Simulation summary

| Formula | Case | Theory | Remark | Final kinetic energy Ek of the atoms left behind after a 249 fs simulation [eV] | Increase in potential energy at the end of the 249 fs run [eV] | Energy extracted by the damping forces emulating the rest of the solid over the whole 249 fs run [eV] |
|---|---|---|---|---|---|---|
| bare TiN(100) slab | one impact of a neutral 5 eV Cl atom, normal incidence, impact parameter 1.08 Å to a topmost N and 1.12 Å to Ti at 0.2 Å below the top, T = 0 K | r²SCAN molecular dynamics | an atom too slow to escape was removed all the same; one trajectory, not a mean | 2.28 | 2.21 | 1.67 |